[DFT-LDA] tetragonal TaSbS5 [I4mm]: density of states within about 0.2 eV of the Fermi level = 0.428 states/eV per atom
[MS2] tetragonal HgPbSe2 [P-4m2]: volume = 34 Å³ per atom
[PBE+D3(BJ)] Mg2As2O7 [C2/m], on the lattice of Mg2P2O7: calculated band gap = 3.5 eV
[PET-OMAD-S (machine-learned potential)] cubic Al2PdCd [Fm-3m]: formation energy = -0.2 eV per atom
[GLLB-SC] monoclinic GeSiO4 [P21], under uniaxial strain of +1% in the [100] direction: calculated smallest direct gap = 7.979 eV
[MACE-MPA-0 (machine-learned potential)] tetragonal Ga8CoY2 [P4/mmm], +1.6% (110) biaxial strain: volume = 19 Å³ per atom
[SevenNet-l3i5 (machine-learned potential)] tetragonal Ni6CoFe [P4/mmm]: formation energy = 0.0 eV per atom
[rigid-ion Morse (force field)] monoclinic ZnMgO2 [Cm], under uniaxial strain of -3% in the [100] direction: volume = 12 Å³ per atom
[GGA-PBEsol] Cd2PbSnS4 [Cmmm] (remark: without LO-TO splitting): highest zone-center phonon = 257 cm⁻¹
[AM05] tetragonal FeSrNO2 [P4/mmm]: volume = 11 Å³ per atom
[MACE-MPA-0 (machine-learned potential)] orthorhombic Pt6Co5Fe [Cmmm] (remark: without LO-TO splitting): highest zone-center phonon = 229 cm⁻¹
[DFT-LDA] monoclinic Nb3TaN4 [C2], sheared by +2.25% between the [100] and [001] axes (remark: doubtful: the k-points may have missed a band edge, or a crossing of bands): hole mass (harmonic mean over directions) = 0.809 m_e